{"formula": "film of TiZn3 on silicon(110)", "xc": "r²SCAN with HSE06 band edges", "remark": "this method failed its lab check", "n-SBH [eV]": 0.35, "p-SBH [eV]": 0.77}